First-principles data

## OsAl (Pm-3m), tin substitutional on aluminum (SnAl), Δμ<sub>i</sub> ≤ 0 and vacancy E<sub>f</sub> ≥ 0 as the only bounds on the rich limits, no limits from other compounds
optB86b-vdW on r²SCAN geometries results
remark: not checked against measurements
heat of solution of bulk tin at the Os-rich limit: 1.19 eV
heat of solution of bulk tin at the Al-rich limit: 1.93 eV

## tungsten disilicide (I4/mmm), potassium substitutional on tungsten (KW)
r2SCAN meta-GGA results
remark: not checked against measurements; may not be converged with the cell's size
defect formation energy of dissolved K, chemical potentials fixed by bulk K and bulk W: 8.39 eV

## an extra Mo atom in amorphous ZrO2, charge +4, Fermi level at mid-gap, mean over cells' lowest sites
r2SCAN meta-GGA results
remark: not checked against measurements; a learned potential made the glass
heat of solution relative to bulk Mo: -0.66 eV
E<sub>sol</sub> (ref. free Mo atom): -6.27 eV

## ScAl (Pm-3m), boron at an interstitial site (B<sub>i</sub>), lowest-energy site, B coordinated by 2 Al and 4 Sc, B from B<sub>2</sub>H<sub>6</sub> with H<sub>2</sub> as by-product
PBEsol on rescaled r²SCAN geometries results
remark: not checked against measurements
solution energy E<sub>sol</sub> excluding zero-point energy: 1.15 eV
impurity solution energy after r2SCAN zero-point correction: 0.83 eV